According to r2SCAN+rVV10, isolated Au_ad on Ir(111) (biaxial tension, ε = 1.5%) (remark: the program warned about an electronic state) has a d_TS(ad–Ir), shortest, lowest-barrier hop of 2.61 angstrom, an elevation above the unadsorbed surface's outermost atom at the activated state of the easiest hop of 2.18 angstrom, a Bader charge at the saddle point of the lowest-barrier hop of -0.07 e and an absolute value of the Hirshfeld-projected spin moment on the adatom, easiest-hop TS of 0.00 μB.

According to TASK on r2SCAN geometries, iodine-doped cubic ZnS (space group F-43m), 6.25% S-site substitution, 1.6×10²¹ cm⁻³ (neutral dopants on a regular lattice, r2SCAN cell of the dopant-free crystal, SOC off) (remark: not checked against measurements) has a shift of the valence band maximum on doping, referenced to the host atomic cores of -0.014 eV, a band-unfolding weight of the VBM state of 95 % and a fraction of the valence band edge state on iodine of 4.9 %.

At the optB86b-vdW on r2SCAN geometries level, a Fe_Ta center in hexagonal TaN (P-62m, No. 189) (lowest of the nonequivalent sites, elemental-reference or zero-vacancy-energy bounds for the rich limits, equilibrium with other compounds disregarded) (remark: not checked against measurements; may not be converged with the cell's size) shows a dissolution energy of Fe from bulk Fe (Ta-rich) of 2.49 eV and a dissolution energy of Fe from bulk Fe (N-rich) of -0.19 eV.

According to LAK on r2SCAN geometries, an O atom (bonded to 2 Ga and 1 Zn; 3.32 Å from the defect) at interstitial H (charge +1; as a hydroxyl; nearest metals Zn at 2.4 Å, In at 2.5 Å, Zn at 2.5 Å, Ga at 2.6 Å and Zn at 2.7 Å) in amorphous InGaZnO_x (In/Ga/Zn molar ratio 3/2/1) (remark: such values missed their lab check; a learned potential made the glass) has a ¹⁷O C_Q of 5.51 MHz.

At the r2SCAN-D4//ωB97X-D3(BJ) level, the gas-phase dissociative electron attachment e⁻ + IrCp(vtms) → IrCp⁻ + SiMe3(vinyl) (vtms: vinyltrimethylsilane) (remark: not checked against measurements) shows a thermodynamic threshold energy at 0 K of 2.26 eV.

According to ωB97M-V/C-PCM//B3LYP-D4, neutral Ge–O bond hydrolysis in Ge(OH)3–OGe(OH)3 (GeO2 cluster model) in water (no additional explicit waters, 1 M etchant, direct pathway without adduct formation) (remark: this method missed its lab check) has a G(reactant complex) − G(separated reactants) at 25 °C of 4.1 kJ mol⁻¹, a transition-state Gibbs energy measured from the separated reactants, for formation of one Ge-O bond, breaking of another and transfer of H, 25 °C of 102.4 kJ mol⁻¹ and a product-complex free energy at 25 °C, referenced to the free reactants of 21.2 kJ mol⁻¹.

At the HSE06 on r2SCAN geometries level, a single Fe atom inserted into an amorphous SiN:H network with 20 at.% H (midgap Fermi level) (remark: not checked against measurements; the glass is a bond-switching model; no lower charge was tried; the guest binds to a flaw of the glass in some cells) shows an energetically favored charge state of 0.00 e.

At the transition-state theory on rev-vdW-DF2 level, a single Ti adatom on bare TiN(111), ending in Ti (remark: the same calculation in r2SCAN+rVV10 missed its lab check on barriers; the search for paths was incomplete) shows a surface-diffusion hop rate per path, lowest-barrier direction, 25 °C of 5.4e+10 s⁻¹ and a surface-diffusion hop rate per path, lowest-barrier direction, 100 °C of 1.2e+11 s⁻¹.

According to r2SCAN ΔSCF on r2SCAN+rVV10 geometries, a surface O atom (bonded to 2 Hf, and to Ta of the adsorbate; 1.0 Å below the adsorbate-free surface's top heavy atom) beside the adsorbed product of the step O-H* + Ta(NtBu)(NEt2)3 → O-Ta(NtBu)(NEt2)2* + HNEt2 on OH-terminated amorphous HfO2 (6.7 OH nm⁻²) (adsorbed at an areal density of 0.84/nm²) (remark: its lab check passed, but had no case like this; one small patch, and a learned potential made the glass; the product may have lower forms) has an E_B(O 1s) (adsorbate-free surface E_vac = 0, calibrated to one experimental line) of 534.59 eV, a ΔBE(O 1s) vs. the substrate peak of 0.24 eV, an O 1s BE shift from the substrate line (initial-state part only) of 0.14 eV and a final-state contribution to the O 1s core-level shift relative to the substrate peak of 0.10 eV.

According to rev-vdW-DF2, the decomposition of adsorbed SiCl3F to adsorbed SiCl3 and adsorbed F on silicon-terminated HfSi(210) (indexed with b < c < a) (remark: this method missed its lab check; the path may rise further; only an estimate, as no saddle converged; further bonds break past the saddle) has a barrier height from the adsorbed reactant to the transition state of 0.12 eV and a transition-state energy referenced to the vapour-phase reactant of -0.49 eV.

According to LAK on r2SCAN geometries, a Zn atom (bonded to 4 O; 2.52 Å from the defect) at an O vacancy holding two H (charge +2; as one H on metal and a hydroxyl; the missing O was bonded to 1 Ga and 3 Zn; nearest metals Ga at 1.8 Å, Zn at 1.9 Å, Zn at 2.5 Å, Ga at 3.2 Å and Zn at 3.2 Å) in amorphous Ga-Zn-O with Ga:Zn = 1:5 (remark: such values missed their lab check; a learned potential made the glass) has a ⁶⁷Zn quadrupole coupling constant (C_Q) of 28.5 MHz.

At the G0W0@ωB97X-D3(BJ)//ωB97X-D3(BJ) level, gaseous SnMe3(dmae) (name: (2-dimethylaminoethoxo)trimethyltin) (remark: not checked against measurements) shows an E_B of occupied level 2 (numbered from the HOMO, degenerate levels grouped) of 9.4 eV, an E_B of occupied level 3 (numbered from the HOMO, degenerate levels grouped) of 9.8 eV, an E_B of occupied level 4 (numbered from the HOMO, degenerate levels grouped) of 10.2 eV, an E_B of occupied level 5 (numbered from the HOMO, degenerate levels grouped) of 10.5 eV, an E_B of occupied level 6 (numbered from the HOMO, degenerate levels grouped) of 12.5 eV and an E_B of occupied level 7 (numbered from the HOMO, degenerate levels grouped) of 13.0 eV.